With r²SCAN+rVV10, we obtain for the P21/c phase of Hf₀.₅Zr₀.₅O₂ (clamped to the polar phase's (001) plane at 0% biaxial strain, in its own lowest orientation, one quasi-random Hf16Zr16O64 cell) a monoclinic angle β of 98.6 degrees, a V per cation of 34.40 Å³ and a σ_in-plane, mean (+ tensile, − compressive) of -0.7 GPa.
With r²SCAN+rVV10, we obtain for Ce-doped m-Hf₀.₂₅Zr₀.₇₅O₂ (P21/c), 6.25 cat% Ce (stress-free, one quasi-random Zr23Hf7Ce2O64 cell) a monoclinic angle β of 99.0 degrees and a V per cation of 35.35 Å³.